Calculated properties

With r²SCAN, we obtain for orthorhombic RhGe a cohesive energy of 5.22 eV/atom.
Calculations on TlAgTe2 (I-4m2) with r²SCAN yield a cohesive energy of 2.42 eV/atom.
Calculations on Co2MnSn (Fm-3m) with r2SCAN+rVV10 yield a cohesive energy of 4.39 eV/atom.
Calculations on hexagonal close-packed Lu with r²SCAN yield a cohesive energy of 4.31 eV/atom. Measurements on Lu (P63/mmc) find a cohesive energy of 102.2 kcal/mol (hcp, heat of sublimation).
Calculations on orthorhombic Cr3C2 with r²SCAN yield a cohesive energy of 5.13 eV/atom. Experimentally, it has a cohesive energy of 5.59 eV per atom (from measured formation heat and elemental cohesive energies).
Calculations on Ca2N (R-3m) with r2SCAN+rVV10 yield a cohesive energy of 4.01 eV/atom.
Calculations on KH (Fm-3m) with r²SCAN yield a cohesive energy of 1.89 eV/atom. Experiment gives it a cohesive energy of 1.89 eV per atom.
Calculations on beta-UO3 with r²SCAN yield a cohesive energy of 6.66 eV/atom.
With r²SCAN, we obtain for Fe2B2O5 (P-1) a cohesive energy of 5.96 eV/atom.
With r2SCAN+rVV10, we obtain for α-Sc a cohesive energy of 4.21 eV/atom. When it is measured, the cohesive energy is 93 kcal/mol (heat of atomization).
With r²SCAN, we obtain for CeS (Fm-3m) a cohesive energy of 5.81 eV/atom. In the lab, it shows a cohesive energy of 288.83 kcal/mol.
Calculations on Cs2TeI6 (Fm-3m) with r²SCAN yield a cohesive energy of 2.19 eV/atom.